Computed values

Crystal & Case & Method & Remark & Result \\
\hline
interstitial O in amorphous In-Ga-O with an In/Ga atomic ratio of 3/1 & charge -2, as an oxide ion, with O bonded to In at 2.03 Å, In at 2.17 Å, In at 2.18 Å & r2SCAN & a learned potential made the glass & highest defect-mode frequency in the harmonic, fixed-host approximation 578 cm^-1; AIM charge q(O) of that atom -1.27 e \\
interstitial fluorine in amorphous indium gallium zinc oxide (In:Ga:Zn = 1:4:1) & charge -1, as a fluoride ion, with F bonded to Zn at 2.06 Å, Zn at 2.14 Å, In at 2.20 Å & r2SCAN & a learned potential made the glass & highest defect-mode frequency in the harmonic, fixed-host approximation 382 cm^-1; AIM charge q(F) of that atom -0.79 e \\
interstitial F in amorphous In-Zn-O with an In/Zn atomic ratio of 1/2 & charge -1, as a fluoride ion, with F bonded to In at 2.21 Å, In at 2.26 Å, Zn at 2.28 Å & r2SCAN & a learned potential made the glass & highest defect-mode frequency in the harmonic, fixed-host approximation 329 cm^-1; AIM charge q(F) of that atom -0.81 e \\
N on O's site in amorphous In-Ga-Zn oxide (In:Ga:Zn = 3:2:1) & charge -1, as a nitride ion, with N bonded to Ga at 1.85 Å, Zn at 1.96 Å, Zn at 1.97 Å, In at 2.06 Å & r2SCAN & a learned potential made the glass & highest defect-mode frequency in the harmonic, fixed-host approximation 748 cm^-1; AIM charge q(N) of that atom -1.54 e \\
F on O's site in amorphous In-Ga-Zn oxide (In:Ga:Zn = 1:1:2) & charge -1, as a fluoride ion, with two electrons trapped near it, with F bonded to Zn at 1.96 Å, Zn at 2.08 Å, Zn at 2.27 Å & r2SCAN & a learned potential made the glass; in a larger cell the conduction band may take its electrons & highest defect-mode frequency in the harmonic, fixed-host approximation 390 cm^-1; AIM charge q(F) of that atom -0.80 e \\
Cl on O's site in amorphous In-Ga-Zn oxide (In:Ga:Zn = 2:2:1) & charge +1, as a chloride ion, with Cl bonded to In at 2.57 Å, In at 2.58 Å, Zn at 2.76 Å, In at 2.95 Å & r2SCAN & a learned potential made the glass & highest defect-mode frequency in the harmonic, fixed-host approximation 259 cm^-1; AIM charge q(Cl) of that atom -0.66 e \\
substitutional N at the O site in low-density amorphous InGaZnO$_{4}$ (ρ = 5.53 g/cm³) & charge -1, as a nitride ion, with N bonded to Ga at 1.88 Å, Ga at 1.88 Å, Zn at 1.97 Å, In at 2.22 Å & r2SCAN & a learned potential made the glass & highest defect-mode frequency in the harmonic, fixed-host approximation 707 cm^-1; AIM charge q(N) of that atom -1.58 e \\
substitutional fluorine impurity (F_O) in amorphous In$_{2}$O$_{3}$ & fluorine incorporated as fluoride, binding three indium atoms at 2.24, 2.28 and 2.40 Å, defect charge +1 & r2SCAN & a learned potential made the glass & highest defect-mode frequency in the harmonic, fixed-host approximation 295 cm^-1; AIM charge q(F) of that atom -0.81 e \\
F_O in amorphous In-Ga-Zn-O (In:Ga:Zn = 2:1:2) & defect charge +1, fluoride anion with In–F bonds of 2.11 Å and 2.14 Å & r2SCAN & a learned potential made the glass & highest defect-mode frequency in the harmonic, fixed-host approximation 476 cm^-1; AIM charge q(F) of that atom -0.80 e \\
interstitial chlorine in amorphous indium gallium zinc oxide (In:Ga:Zn = 4:1:1) & charge -1, as a chloride ion, with Cl bonded to Zn at 2.53 Å, In at 2.68 Å, In at 2.71 Å, In at 2.93 Å & r2SCAN & a learned potential made the glass & highest defect-mode frequency in the harmonic, fixed-host approximation 245 cm^-1; AIM charge q(Cl) of that atom -0.70 e \\
interstitial F in amorphous In-Ga-Zn oxide (In:Ga:Zn = 4:2:3) & charge -1, as a fluoride ion, with F bonded to Zn at 2.03 Å, In at 2.16 Å, In at 2.30 Å & r2SCAN & a learned potential made the glass & highest defect-mode frequency in the harmonic, fixed-host approximation 439 cm^-1; AIM charge q(F) of that atom -0.80 e \\
Cl on O's site in amorphous In-Zn oxide (In:Zn = 2:1) & charge +1, as a chloride ion, with Cl bonded to In at 2.52 Å, In at 2.60 Å, Zn at 2.61 Å, In at 2.62 Å & r2SCAN & a learned potential made the glass & highest defect-mode frequency in the harmonic, fixed-host approximation 304 cm^-1; AIM charge q(Cl) of that atom -0.66 e \\
interstitial F in amorphous In-Zn-O with an In/Zn atomic ratio of 1/1 & fluoride-type F with bonds of 2.06 Å to Zn and of 2.40 and 2.46 Å to In, defect in the -1 state & r2SCAN & a learned potential made the glass & highest defect-mode frequency in the harmonic, fixed-host approximation 288 cm^-1; AIM charge q(F) of that atom -0.81 e \\
interstitial fluorine in amorphous indium gallium zinc oxide (In:Ga:Zn = 5:1:6) & defect charge -1, fluoride anion with Zn–F bonds of 1.98 Å and 2.02 Å & r2SCAN & a learned potential made the glass & highest defect-mode frequency in the harmonic, fixed-host approximation 390 cm^-1; AIM charge q(F) of that atom -0.80 e \\
substitutional fluorine impurity (F_O) in amorphous Ga$_{2}$O$_{3}$ & fluorine incorporated as fluoride, binding three gallium atoms at 1.90, 2.06 and 2.09 Å, defect charge +1 & r2SCAN & a learned potential made the glass & highest defect-mode frequency in the harmonic, fixed-host approximation 486 cm^-1; AIM charge q(F) of that atom -0.79 e \\
fluorine incorporated in place of oxygen in an amorphous In-Ga-O network (In-to-Ga ratio of 1 to 1) & charge +1, as a fluoride ion, with F bonded to Ga at 1.97 Å, Ga at 1.97 Å, In at 2.47 Å & r2SCAN & a learned potential made the glass & highest defect-mode frequency in the harmonic, fixed-host approximation 379 cm^-1; AIM charge q(F) of that atom -0.80 e \\